DFT results

* LuMn3B2 [P6/mmm]: phonons alone in PBEsol, with the spins held in order, at 300 K mean free path of conduction electrons at room temperature limited by lattice vibrations alone 5.7 nm, phonon-limited electrical resistivity at room temperature 31.03 μΩ-cm